Computed values

YNiCuGa2 (space group I-4m2) by r2SCAN => mean net atomic charge of Y from Bader analysis 1.75 e, mean net atomic charge of Ni from Bader analysis -0.58 e, mean net atomic charge of Cu from Bader analysis -0.45 e, mean net atomic charge of Ga from Bader analysis -0.36 e
Y3Rh8Bi (space group R3m) by r2SCAN => imaginary part of the interband dielectric function at 3 eV 17, imaginary part of the interband dielectric function at 5 eV 8.1